Computed values

formula, symmetry, method, formation energy from the elements [eV/atom]
Ti-Ag-Al compound TiAgAl, "Cmcm, no. 63", r²SCAN, -0.21
B2 YAl, -, r²SCAN, -0.44